Pt2Al3 (No. 164) | PBEsol + non-self-consistent spin-orbit coupling on rescaled r2SCAN geometries (remark: not checked against measurements) | area-normalised bulk conductance in the ballistic limit ([01-1-1] direction, 300 K) 0.427 ×10¹⁵ S/m²
Pt2Si (I4/mmm) | r2SCAN meta-GGA (remark: not checked against measurements) | area-normalised bulk conductance in the ballistic limit ([001] direction, 300 K) 0.993 ×10¹⁵ S/m²